Calculations on the (100) surface plane of Ga₂AuPt₂ (No. 127) (14.8-Å-thick slab) with GGA-PBEsol yield a computed bandgap of 0.0 eV.